Simulation summary

Stillinger-Weber (force field) gives Cd2SeTe in P-4m2 (+3% biaxial strain in the (001) plane) a lowest zone-center optical phonon frequency (negative if imaginary) of 87.37 cm-1. DFT (PBEsol) predicts that cubic GaN (+2.4% biaxial strain in the (110) plane, other dimensions held) has a lowest zone-center optical phonon frequency (negative if imaginary) of 485.0 cm-1. r2SCAN meta-GGA gives hcp Li in P63/mmc a lowest zone-center optical phonon frequency (negative if imaginary) of 122.4 cm-1. MACE-MPA-0 (machine-learned potential) gives wurtzite InN in P63mc (-2.25% biaxial strain in the (11-20) plane) a lowest zone-center optical phonon frequency (negative if imaginary) of 88.75 cm-1. MACE-MPA-0+D3(BJ) (machine-learned potential) gives YScInN3 in Imm2 a lowest zone-center optical phonon frequency (negative if imaginary) of 127.0 cm-1. PET-OMat-S (machine-learned potential) predicts that KLaSn2S6 in P4/mmm has a lowest zone-center optical phonon frequency (negative if imaginary) of -80.51 cm-1. DFT (PBE) gives hexagonal diamond Si in P63/mmc a lowest zone-center optical phonon frequency (negative if imaginary) of 102.1 cm-1. DFT (PBEsol) predicts that RuRh2Ni in P3m1 has a lowest zone-center optical phonon frequency (negative if imaginary) of 102.8 cm-1. DFT (PBE) gives GeSbCl in P3m1 a lowest zone-center optical phonon frequency (negative if imaginary) of -28.00 cm-1. DFT (PBEsol) predicts that VTaO4 in P-4m2 has a lowest zone-center optical phonon frequency (negative if imaginary) of -119.2 cm-1. DFT (PBE) gives YGa2Al3N6 in P3m1 a lowest zone-center optical phonon frequency (negative if imaginary) of 39.78 cm-1, an average electronic part of the relative permittivity of 5.770, an orientationally averaged refractive index in the long-wavelength limit of 2.402 and a birefringence Δn (ne − no) of -0.063. SevenNet-l3i5 (machine-learned potential) predicts that Eu3Ga in Fm-3m has a lowest zone-center optical phonon frequency (negative if imaginary) of 32.24 cm-1. DFT (PBEsol) gives BC2N in P2221 (+2% uniaxial strain along [001], other dimensions held) a lowest zone-center optical phonon frequency (negative if imaginary) of 681.2 cm-1 and an average electronic part of the relative permittivity of 5.708. SevenNet-l3i5 (machine-learned potential) gives CoPtSi2 in Pmn21 a lowest zone-center optical phonon frequency (negative if imaginary) of 51.47 cm-1. SevenNet-l3i5 (machine-learned potential) gives zinc blende SiC (+3% uniaxial strain along [110], other dimensions held) a lowest zone-center optical phonon frequency (negative if imaginary) of 650.1 cm-1. EAM (force field) gives L12 Pt3Ag in Pm-3m (+1.5% biaxial strain in the (110) plane, other dimensions held) a lowest zone-center optical phonon frequency (negative if imaginary) of 86.59 cm-1.